DFT results

MgCu2SiS2TeSe (Cm) by DFT (LDA) -> electron effective mass 0.17 mₑ
CaMgNi3O8 (Cm, No. 8) by DFT-PBEsol (remark: doubtful) -> electron effective mass 2.00 mₑ